{"compound": "AlN", "system": "germanium–germanium defect pair (Ge_Al–Ge_Al), charge -1, spin 1/2, about Cs symmetry, nucleus: Al with 4 N at 1.85 to 1.89 Å, 5.0 Å from the atom with the most spin", "method": "DD-PBE0 on HSE06 geometries", "remark": "this charge is never the stable one", "quadrupole coupling eQVzz/h of ²⁷Al [MHz]": 1.46, "net spin on the atom (in its Voronoi cell) [electrons]": 0.003}
{"compound": "α-Al2O3", "space_group": "R-3c", "system": "interstitial Ni, charge +1, spin 1/2, about Ci symmetry, nucleus: Al with 6 O at 1.84 to 2.01 Å and 1 Ni at 2.18 Å, 2.18 Å from the atom with the most spin, mean of 2 alike", "method": "PBEsol on HSE06 geometries", "quadrupole coupling eQVzz/h of ²⁷Al [MHz]": -5.30, "net spin on the atom (in its Voronoi cell) [electrons]": -0.006}